transition-state theory on optB88-vdW//r2SCAN+rVV10 predicts that the reaction Mo(NtBu)2(NMe2)2 → Mo(NtBu)(NMe2)2* + NtBu* (Mo(NtBu)2(NMe2)2 = bis(tert-butylimido)bis(dimethylamido)molybdenum) at a full inhibitor layer of aniline (bound by aniline → C6H6N* + ½ H2; 2.7 per nm²), less one molecule per cell, on bare W(110) (1.48 nm² cell, gas at 10 Pa) (remark: not checked against measurements; from a constrained structure, not a true saddle; with estimated vibrations) has a log k (base 10, k in s⁻¹) for the surface reaction from the adsorbed state at 250 °C of -13.7.